Within DFT (r2SCAN), Hf3Co2Rh (space group No. 65) is found to have a mean interband ε2 from 800 to 2500 nm of 27.

Hf2Ni2Rh4B (space group No. 139) was studied in DFT (r2SCAN), where its mean interband ε2 from 800 to 2500 nm equals 22.